r2SCAN meta-GGA gives tetragonal TlS [No. 140] a calculated Eg^dir of 1.320 eV. Experimentally, TlS (TlS II, α-NaFeO2 type, R-3m) has an optical gap of 1.0 eV (298 K, high-pressure phase retained at ambient pressure, uncertainty 0.1 eV, optical absorption).

PBE0@PBE gives GaAlN2 [Cm] (+2% biaxial strain in the (100) plane, other dimensions held) a calculated Eg^dir of 4.567 eV.